First-principles data

1. C-doped BAs (F-43m, 5.7×10²⁰ cm⁻³, 1.56% of B sites substituted), regularly spaced neutral dopants, constrained to the pristine r2SCAN cell, no SO coupling: LAK on r2SCAN geometries (remark: not checked against measurements; its carriers are neither clearly free nor bound) cell volume times rms matrix element of the dopant potential between conduction states separated by 0.66 Å⁻¹ and lying 0.01 eV from the band edge 83 eV Å³
2. reactant complex of the gas-phase ligand exchange Hf(N(CH3)2)3Cp + AlCl3 → Hf(N(CH3)2)3Cl + AlCpCl2, in the singlet electronic state: ωB97X-D3(BJ) interatomic distance R(Hf-C) for the bond cleaved during the reaction 2.49 Å, Hf–C Mayer BO (bond cleaved in the reaction) 1.86, interatomic distance R(Al-Cl) for the bond cleaved during the reaction 2.18 Å, Al–Cl Mayer BO (bond cleaved in the reaction) 0.86, hafnium–chlorine distance for the bond that the reaction forms 2.83 Å, Hf-Cl Mayer bond order (bond formed by the reaction) 0.37
3. clean Ir(111), ordered monolayer of the phosphonic acid C11H25O3P (R-PO(OH)2 → RPO3H* + ½ H2, R = undecyl), areal density 3.93 nm⁻², 1-molecule supercell: rev-vdW-DF2 (remark: not checked against measurements; a thicker slab probably binds a little more strongly) energy of reaction per attached molecule starting from the unfunctionalised substrate and the gas (negative if downhill) -2.13 eV, monolayer formation energy per unit area from the uncoated surface and the gas (negative if favourable) -8.4 eV/nm²
4. 4H-silicon carbide, B_Si-Ga_Si pair, ground-state structure at each charge state q: HSE06 (remark: not checked against measurements) lowest principal elastic dipole moment at charge -1 and E_F = E_v (positive sign: defect expands the lattice) -7.3 eV, elastic dipole tensor, middle principal component, q = -1, E_F at VBM, positive if the defect expands the lattice -3.1 eV, most positive principal value of the elastic dipole tensor for charge state -1, Fermi level pinned at the VBM (positive for an expansive defect) 2.0 eV